We ran LDA on the (111) surface of NiSi2 (space group Fm-3m) (9.3 Å film) and found that its surface energy is 1.27 J/m2.